crystal & space group & method & result \\
\hline
C$_{13}$H$_{22}$O & P$\bar{1}$, No. 2 & r2SCAN+rVV10 & occupation n_2p per C atom 2.9; normalized first moment of the occupied C 2p projected density of states about the VBM -4.42 eV; occupation n_1s per H atom 0.7; normalized first moment of the occupied H 1s projected density of states about the VBM -4.40 eV; occupation n_2p per O atom 4.7; normalized first moment of the occupied O 2p projected density of states about the VBM -3.01 eV \\
C$_5$H$_5$BBrNO$_2$ & P2$_1$/c, No. 14 & r2SCAN+rVV10 & energy offset between the first and second valence bands 0.00 eV \\
Hf$_2$TaAlB$_8$ & P6/mmm, No. 191 & r2SCAN & bulk elastic modulus 245 GPa \\
Sc$_2$Pt$_4$Al$_3$ & Cmce, No. 64 & r2SCAN & E$_{form}$ -1.2 eV per atom \\